{"compound": "InGa3NP2As", "space_group": "Pmm2", "system": "+1.5% biaxial strain in the (001) plane", "method": "evGW0@r²SCAN", "theoretical lowest direct bandgap [eV]": 0.735}
{"compound": "OsBi2", "space_group": "Pnnm", "method": "BLYP", "remark": "doubtful: it includes the strain energy of another functional's geometry", "formation enthalpy [eV/atom]": 0.58}
{"compound": "K2CdThTeS3", "space_group": "Pm", "method": "hybrid DFT (HSE06)", "m_e* [m₀]": 0.59}
{"compound": "ZrRh2Li", "space_group": "P4/mmm", "method": "hybrid DFT (HSE06)", "volume per atom [Å³/atom]": 14.8}
{"compound": "SrLa2Se3", "space_group": "P-3m1", "method": "hybrid DFT (HSE06)", "remark": "without LO-TO splitting", "maximum zone-center phonon frequency (no LO-TO splitting) [cm⁻¹]": 198}
{"compound": "antiperovskite SnY3C", "method": "hybrid DFT (HSE06)", "remark": "doubtful: it includes the strain energy of another functional's geometry", "formation enthalpy [eV/atom]": -0.79}
{"compound": "Ta4Pt", "space_group": "C2/m", "method": "DFT (r2SCAN)", "mean density of states in a window of roughly ±0.4 eV centred on E_F [states/eV per atom]": 0.803, "highest Γ-point phonon frequency of the simulation cell [cm⁻¹]": 188.5}
{"compound": "Ba2ZrSnO6", "space_group": "P4/mmm", "method": "hybrid DFT (HSE06)", "formation enthalpy [eV/atom]": -2.84}